{"formula": "BN", "sg": "F-43m", "case": "C on N's site next to Mg on B's site, charge 0", "xc": "DFT (r2SCAN)", "remark": "such values missed their lab check, which had only other elements", "initial-state contribution to the B 1s XPS binding-energy shift from the pristine crystal, averaged over 3 atoms 1.9 Å from the defect centre [eV]": -0.22, "initial-state contribution to the B 1s XPS binding-energy shift from the pristine crystal, averaged over 5 atoms 2.8 Å from the defect centre [eV]": -0.20, "initial-state B 1s core-level binding-energy shift relative to the perfect crystal (single atom 3.5 Å from the defect center, lower value of the 2 inequivalent sites at that distance) [eV]": -0.23, "initial-state B 1s core-level binding energy shift relative to the pristine crystal for an atom 3.5 Å from the defect center (higher value of 2 inequivalent site types at that distance) [eV]": 0.23}